Computed values

At the HSE06 level, trigonal HfSn2S3Se3 in P3m1 shows a calculated minimum direct band gap of 1.743 eV.